Calculated properties

BN (F-43m), interstitial Pt, in the lowest form on its migration path by r²SCAN (remark: not checked against measurements) → lowest eigenvalue of the elastic dipole tensor in charge state 0 (positive for lattice expansion) 48.1 eV, intermediate principal elastic dipole component, charge 0 (sign convention: positive = expansive) 49.3 eV, largest eigenvalue of the defect force-dipole tensor at charge 0 (positive when the defect expands the lattice) 81.7 eV